DFT results

r²SCAN gives rhombohedral KNbO3 an electron effective mass of 0.79 electron masses.